Simulation summary

| Compound | Space group | Functional | Sizes of the largest moments within atomic spheres (Ag) [μB] | Sizes of the largest moments within atomic spheres (O) [μB] |
|---|---|---|---|---|
| Ba2AgTaO6 | Fm-3m, #225 | HSE06 | 0.81 | 0.14 |